Calculations on ZrSi3O8 (#160) with vdW-DF-C09 yield an electron effective mass m* of 0.73 m₀.